First-principles data

We ran r2SCAN with HSE06 band edges on the Naᵢ defect in yttrium aluminum nitride (YAl₃N₄) [Cm] (ordered structure, atoms exchanged with the bulk elements) (remark: a lower state may be missing; not checked against measurements) and found that its formation energy with Fermi level in mid gap is 0.84 eV and its most stable charge with Fermi level in mid gap is 1 e.
When the Sb(Te) defect in monoclinic As₂Te₃ (Wyckoff position 4i, 3-fold coordinated by As at 2.82 Å on average, Δμ_i = 0 for all elements (elemental references)) is calculated with DFT-HSE06 (remark: not checked against measurements), the formation energy with Fermi level in mid gap is 0.43 eV, the most stable charge with Fermi level in mid gap is -1 e, the formation energy with Fermi level at valence band top (charge +1) is 0.62 eV and the formation energy with Fermi level at valence band top (charge -1) is 0.81 eV.
We ran rev-vdW-DF2 with HSE06 band edges on the Si(Ga) defect in α-Ga₂O₃ (each chemical potential set to the energy per atom of the pure element) (remark: not checked against measurements) and found that its formation energy with Fermi level in mid gap is -2.71 eV and its most stable charge with Fermi level in mid gap is 1 e.
When the Alᵢ defect in bixbyite In₂O₃ [Ia3̄] (each chemical potential set to the energy per atom of the pure element) is calculated with r2SCAN with HSE06 band edges (remark: a lower state may be missing; an unsure finite-size correction; not checked against measurements), the formation energy with Fermi level in mid gap is -4.69 eV and the most stable charge with Fermi level in mid gap is 3 e.
When the Mgᵢ defect in diamond cubic Si (each chemical potential set to the energy per atom of the pure element) is calculated with DFT-HSE06 (remark: a lower state may be missing; not checked against measurements), the formation energy with Fermi level in mid gap is 1.97 eV, the most stable charge with Fermi level in mid gap is 2 e, the formation energy with Fermi level at valence band top (charge +2) is 0.82 eV and the formation energy with Fermi level at valence band top (charge +1) is 1.60 eV.
When the Ge(Ti) defect in tetragonal perovskite BaTiO₃ (each chemical potential set to the energy per atom of the pure element) is calculated with r2SCAN with HSE06 band edges (remark: the perfect host is probably unstable at 0 K; not checked against measurements), the formation energy with Fermi level in mid gap is 5.29 eV and the most stable charge with Fermi level in mid gap is 0.00 e.
We ran DFT-HSE06 on the Cuᵢ defect in magnesium oxide (MgO) [Fm3̄m] (each chemical potential set to the energy per atom of the pure element) (remark: a lower state may be missing; not checked against measurements) and found that its formation energy with Fermi level in mid gap is 6.64 eV, its most stable charge with Fermi level in mid gap is 1 e, its formation energy with Fermi level at valence band top (charge +2) is 2.38 eV, its formation energy with Fermi level at valence band top (charge +1) is 3.37 eV and its formation energy with Fermi level at valence band top (charge 0) is 9.76 eV.
When the Znᵢ defect in α-SnO (each chemical potential set to the energy per atom of the pure element) is calculated with rev-vdW-DF2 with HSE06 band edges (remark: an unsure finite-size correction; a lower state may be missing; not checked against measurements), the formation energy with Fermi level in mid gap is 2.63 eV and the most stable charge with Fermi level in mid gap is 1 e.
We ran r2SCAN+rVV10 with HSE06 band edges on the Mg(Mo) defect in 2H-MoSe₂ (each chemical potential set to the energy per atom of the pure element) (remark: not checked against measurements) and found that its formation energy with Fermi level in mid gap is 2.44 eV and its most stable charge with Fermi level in mid gap is -1 e.
We ran r2SCAN with HSE06 band edges on an erbium-on-indium substitution in GaInZnO<sub>4</sub> [R3m, rhombohedral] (using elemental reference phases for the atomic chemical potentials) (remark: the guest's 4f shell is frozen; not checked against measurements) and found that its formation energy with Fermi level in mid gap is -4.59 eV and its most stable charge with Fermi level in mid gap is 0.00 e.
When the Hf(Ti) defect in anatase TiO₂ (each chemical potential set to the energy per atom of the pure element) is calculated with rev-vdW-DF2 with HSE06 band edges (remark: not checked against measurements), the formation energy with Fermi level in mid gap is -0.79 eV and the most stable charge with Fermi level in mid gap is 0.00 e.
When the Pb(Ga) defect in CuAu-ordered GaAlAs₂ (ordered structure, atoms exchanged with the bulk elements) is calculated with DFT-HSE06 (remark: not checked against measurements), the formation energy with Fermi level in mid gap is 1.75 eV, the most stable charge with Fermi level in mid gap is 1 e, the formation energy with Fermi level at valence band top (charge +1) is 0.82 eV, the formation energy with Fermi level at valence band top (charge 0) is 2.19 eV and the formation energy with Fermi level at valence band top (charge -1) is 3.87 eV.
We ran rev-vdW-DF2 with HSE06 band edges on the Cuᵢ defect in 3C-SiC [F4̄3m] (each chemical potential set to the energy per atom of the pure element) (remark: a lower state may be missing; not checked against measurements) and found that its formation energy with Fermi level in mid gap is 4.32 eV and its most stable charge with Fermi level in mid gap is 1 e.
When Cl on O's site in ZrO2 [Pca21] (on the 4a site with 3 Zr + 1 O neighbours at a mean 2.23 Å, with the pure elements as reservoirs) is calculated with r2SCAN with HSE06 band edges (remark: not converged with the cell's size; not checked against measurements), the formation energy with Fermi level in mid gap is 3.51 eV and the most stable charge with Fermi level in mid gap is 1 e.
When Ru on Ge's site in zinc-blende GeSi [F-43m] (with the pure elements as reservoirs) is calculated with rev-vdW-DF2 with HSE06 band edges (remark: not checked against measurements), the formation energy with Fermi level in mid gap is 0.78 eV and the most stable charge with Fermi level in mid gap is 0.00 e.
When the Moᵢ defect in w-AlN (each chemical potential set to the energy per atom of the pure element) is calculated with rev-vdW-DF2 with HSE06 band edges (remark: a lower state may be missing; not checked against measurements), the formation energy with Fermi level in mid gap is 9.09 eV and the most stable charge with Fermi level in mid gap is 1 e.
When the Moᵢ defect in ferroelectric LiTaO₃ (each chemical potential set to the energy per atom of the pure element) is calculated with rev-vdW-DF2 with HSE06 band edges (remark: a lower state may be missing; an unsure finite-size correction; the guest may have taken a host atom's site; not checked against measurements), the formation energy with Fermi level in mid gap is -0.71 eV and the most stable charge with Fermi level in mid gap is 5 e.
When the Y(Hf) defect in hafnium zirconium oxide (HfZrO₄) [P2₁] (ordered structure, atoms exchanged with the bulk elements) is calculated with rev-vdW-DF2 with HSE06 band edges (remark: not checked against measurements), the formation energy with Fermi level in mid gap is 0.48 eV and the most stable charge with Fermi level in mid gap is -1 e.
When the B(Mg) defect in MgAl₂O₄ spinel (each chemical potential set to the energy per atom of the pure element) is calculated with rev-vdW-DF2 with HSE06 band edges (remark: not checked against measurements), the formation energy with Fermi level in mid gap is 2.47 eV and the most stable charge with Fermi level in mid gap is 1 e.
When the Zn(Al) defect in YAG (Y₃Al₅O₁₂) (Wyckoff 24d, CN = 4 (O), d_avg = 1.77 Å, μ_i = μ_i(elemental phase)) is calculated with r2SCAN with HSE06 band edges (remark: not checked against measurements), the formation energy with Fermi level in mid gap is 4.68 eV and the most stable charge with Fermi level in mid gap is -1 e.
We ran DFT-HSE06 on the O(P) defect in zinc-blende BP [F4̄3m] (each chemical potential set to the energy per atom of the pure element) (remark: not checked against measurements) and found that its formation energy with Fermi level in mid gap is 1.59 eV, its most stable charge with Fermi level in mid gap is 0.00 e, its formation energy with Fermi level at valence band top (charge +1) is 0.82 eV, its formation energy with Fermi level at valence band top (charge 0) is 1.59 eV and its formation energy with Fermi level at valence band top (charge -1) is 3.41 eV.
We ran rev-vdW-DF2 with HSE06 band edges on the Si(O) defect in monoclinic HfO₂ (4e site, 3×Hf + 1×O coordination, d_avg = 2.19 Å, μ_i = μ_i(pure element)) (remark: an unsure finite-size correction; not checked against measurements) and found that its formation energy with Fermi level in mid gap is 6.91 eV and its most stable charge with Fermi level in mid gap is 4 e.
We ran r2SCAN+rVV10 with HSE06 band edges on the Kᵢ defect in 2H-WSe₂ [P6₃/mmc] (each chemical potential set to the energy per atom of the pure element) (remark: a lower state may be missing; not converged with the cell's size; not checked against measurements) and found that its formation energy with Fermi level in mid gap is 1.19 eV and its most stable charge with Fermi level in mid gap is 1 e.
We ran DFT-HSE06 on the Ru(B) defect in BN [F4̄3m] (each chemical potential set to the energy per atom of the pure element) (remark: a hybrid suits this metal reservoir poorly; not checked against measurements) and found that its formation energy with Fermi level in mid gap is 10.20 eV, its most stable charge with Fermi level in mid gap is 1 e, its formation energy with Fermi level at valence band top (charge +1) is 7.31 eV, its formation energy with Fermi level at valence band top (charge 0) is 10.60 eV, its formation energy with Fermi level at valence band top (charge -1) is 15.06 eV and its formation energy with Fermi level at valence band top (charge -2) is 20.46 eV.
When the Liᵢ defect in alpha-Al₂O₃ (each chemical potential set to the energy per atom of the pure element) is calculated with rev-vdW-DF2 with HSE06 band edges (remark: a lower state may be missing; not checked against measurements), the formation energy with Fermi level in mid gap is 0.16 eV and the most stable charge with Fermi level in mid gap is 1 e.
When the Sn(Se) defect in zinc-blende ZnSe [F4̄3m] (each chemical potential set to the energy per atom of the pure element) is calculated with DFT-HSE06 (remark: not checked against measurements), the formation energy with Fermi level in mid gap is 4.37 eV, the most stable charge with Fermi level in mid gap is 0.00 e, the formation energy with Fermi level at valence band top (charge +4) is 2.03 eV, the formation energy with Fermi level at valence band top (charge +3) is 2.44 eV, the formation energy with Fermi level at valence band top (charge +1) is 3.38 eV and the formation energy with Fermi level at valence band top (charge 0) is 4.37 eV.
We ran rev-vdW-DF2 with HSE06 band edges on the B(Al) defect in aluminum antimonide (AlSb) [F4̄3m] (each chemical potential set to the energy per atom of the pure element) (remark: not checked against measurements) and found that its formation energy with Fermi level in mid gap is 1.85 eV and its most stable charge with Fermi level in mid gap is 0.00 e.
We ran r2SCAN+rVV10 with HSE06 band edges on the Sb(Mo) defect in 2H-MoS₂ [P6₃/mmc] (each chemical potential set to the energy per atom of the pure element) (remark: not checked against measurements) and found that its formation energy with Fermi level in mid gap is 5.33 eV and its most stable charge with Fermi level in mid gap is -1 e.
We ran r2SCAN with HSE06 band edges on the Cuᵢ defect in 3C-GaP (each chemical potential set to the energy per atom of the pure element) (remark: a lower state may be missing; not checked against measurements) and found that its formation energy with Fermi level in mid gap is 1.79 eV and its most stable charge with Fermi level in mid gap is 1 e.
When the Tiᵢ defect in rhombohedral LaAlO₃ (each chemical potential set to the energy per atom of the pure element) is calculated with DFT-HSE06 (remark: a lower state may be missing; the guest may have taken a host atom's site; a hybrid suits this metal reservoir poorly; not checked against measurements), the formation energy with Fermi level in mid gap is 3.56 eV, the most stable charge with Fermi level in mid gap is 4 e and the formation energy with Fermi level at valence band top (charge +4) is -7.28 eV.
We ran DFT-HSE06 on interstitial H in ferroelectric LiNbO3 [R3c] (with the pure elements as reservoirs) (remark: a lower state may be missing; not checked against measurements) and found that its formation energy with Fermi level in mid gap is -0.85 eV, its most stable charge with Fermi level in mid gap is 1 e, its formation energy with Fermi level at valence band top (charge +1) is -3.46 eV, its formation energy with Fermi level at valence band top (charge 0) is 1.05 eV and its formation energy with Fermi level at valence band top (charge -1) is 5.83 eV.
When the Niᵢ defect in scandium aluminum nitride (ScAl₇N₈) [Cm] (ordered structure, atoms exchanged with the bulk elements) is calculated with r2SCAN with HSE06 band edges (remark: a lower state may be missing; not checked against measurements), the formation energy with Fermi level in mid gap is 4.13 eV and the most stable charge with Fermi level in mid gap is 1 e.